LiAsSe2 (No. 123); r2SCAN (remark: doubtful: it includes the strain energy of another functional's geometry); ΔE (vs. C2/m phase): 105.5 meV per atom
cobalt germanide (CoGe) (No. 194); SevenNet-l3i5 (machine-learned potential); ΔE (vs. C2/m phase): 110.1 meV per atom
alpha-Al2O3 (R-3c); vdW-DF; ΔE (vs. C2/m phase): 12.09 meV per atom
Pb2SSe (R-3m); revPBE; ΔE (vs. C2/m phase): -2.90 meV per atom
In-Sn compound InSn (No. 166); revPBE (remark: doubtful: it includes the strain energy of another functional's geometry); ΔE (vs. C2/m phase): 1.41 meV per atom
titanium oxide (TiO) (No. 187); PBE; ΔE (vs. C2/m phase): 49.65 meV per atom
rock-salt InSe (No. 225); LDA (remark: doubtful: it includes the strain energy of another functional's geometry); ΔE (vs. C2/m phase): 22.23 meV per atom
BiFeO3 (R3m); PET-OMat-S (machine-learned potential); ΔE (vs. C2/m phase): 17.92 meV per atom
6H-SiC, relaxed from P63mc; GFN1-xTB (tight binding); ΔE (vs. C2/m phase): -468.4 meV per atom
cubic ZrO2; LDA (remark: doubtful: it includes the strain energy of another functional's geometry); ΔE (vs. C2/m phase): -103.3 meV per atom
TiO2 (Pnma); PW91 (remark: doubtful: it includes the strain energy of another functional's geometry); ΔE (vs. C2/m phase): 15.28 meV per atom
orthorhombic perovskite MgTiO3 (Pnma); LDA; ΔE (vs. C2/m phase): -39.60 meV per atom
Mn2P2O7 (No. 14); PBEsol (remark: not the ground state; doubtful: it includes the strain energy of another functional's geometry); ΔE (vs. C2/m phase): 0.33 meV per atom
AlTaO4 (I41md); PBE; ΔE (vs. C2/m phase): 54.81 meV per atom
cubic Ba2BiTaO6 (Fm-3m); PW91 (remark: doubtful: it includes the strain energy of another functional's geometry); ΔE (vs. C2/m phase): 16.82 meV per atom
ilmenite SnCdO3; PBE; ΔE (vs. C2/m phase): -85.20 meV per atom
1T-TaTe2 (P-3m1); r2SCAN+rVV10 (remark: doubtful: it includes the strain energy of another functional's geometry); ΔE (vs. C2/m phase): 42.49 meV per atom
ferroelectric NbLiO3, relaxed from R3c; PBEsol; ΔE (vs. C2/m phase): -49.48 meV per atom
CaIrO3-type Ga2O3; PBEsol; ΔE (vs. C2/m phase): 251.2 meV per atom
gadolinium oxide (Gd2O3) (No. 115); MACE-MPA-0 (machine-learned potential); ΔE (vs. C2/m phase): 179.7 meV per atom
TiAl3 (Pmm2); LAK (remark: doubtful: it includes the strain energy of another functional's geometry); ΔE (vs. C2/m phase): -102.0 meV per atom
InTe (R3m); PBE (remark: doubtful: it includes the strain energy of another functional's geometry); ΔE (vs. C2/m phase): -49.52 meV per atom